{"compound": "Ta4NbC4", "space_group": "#87", "system": "N on the C site (N_{C}), 1 of 16 replaced", "method": "DFT (PBEsol)", "N(E) within ~0.4 eV of E_F [states/eV per atom]": 0.346}
{"compound": "NiPt3Si8", "space_group": "#221", "method": "DFT (PBEsol)", "remark": "doubtful", "formation energy referenced to the Fm-3m phases of NiSi2 and PtSi2 [meV atom⁻¹]": 20.16}
{"compound": "NpP", "space_group": "#225", "system": "Hf on the Np site (Hf_{Np}), 1 of 16 replaced", "method": "DFT (LDA)", "energy of substitution [eV]": -1.98}
{"compound": "CaAg3Ga3", "space_group": "P21/m", "method": "DFT (PBEsol)", "volume [Å3/atom]": 18.3}